Simulation summary

Compound; Space group; System; Method; Remark; Result
monoclinic C4H10Se; P2_1; at 4 GPa; r2SCAN+D3(BJ); -; mean atomic volume 7.5 Å³ per atom
monoclinic PtCo4Mn; P2/m; -; SevenNet-0 (machine-learned potential); -; B0 169 GPa
fergusonite TaLuO4; C2/c; +0.5% equibiaxial strain in (001); SOGGA11; doubtful; effective mass of electrons 1.63 m0
rhombohedral Ni6Fe; R-3m; -; r2SCAN; -; "unit-cell parameter a 2.475 Å; lattice constant c 42.45 Å; density 9.028 g/cm³; mean NN distance 2.464 Å"
CS2; Pnma; -; r2SCAN+D3(BJ); doubtful; unit-cell parameter a 8.402 Å
monoclinic NiPd3Mn2; C2/m; -2.4% uniaxial strain parallel to [010]; optPBE-vdW; -; "N(E) within ~0.2 eV of EF 0.668 states/eV per atom; spin polarisation in the vicinity of the Fermi level -31.91 %; maximum atom-resolved spin moment 3.808 μ_B"
tetragonal SnCa2O4; I4/mmm; -; r2SCAN; -; hole conductivity effective mass (directional harmonic mean) 1.291 m0
monoclinic Au4Pd3Hf2; C2/m; -; PET-MAD-S 1.6 (machine-learned potential); -; lowest Γ-point phonon frequency excluding acoustic modes (imaginary reported as negative) 62.50 cm-1